First-principles data

α-Si3N4, Ge_Si defect, Wyckoff 6c, CN = 4 (N), d_avg = 1.74 Å
functional: r²SCAN
distance between Ge and its nearest neighbor N in the -2 charge state: 1.99 angstrom
off-center distance of the Ge dopant, charge state -2: 1.61 angstrom

Si2CN4 [Aea2], Ge on C's site
functional: DD-RSH-CAM
remark: this charge state isn't settled
distance between Ge and its nearest neighbor N in the +2 charge state: 1.72 angstrom
off-center distance of the Ge dopant, charge state +2: 0.96 angstrom
distance between Ge and its nearest neighbor N in the +1 charge state: 1.67 angstrom
off-center distance of the Ge dopant, charge state +1: 1.01 angstrom
distance between Ge and its nearest neighbor N in the 0 charge state: 1.63 angstrom
off-center distance of the Ge dopant, charge state 0: 0.15 angstrom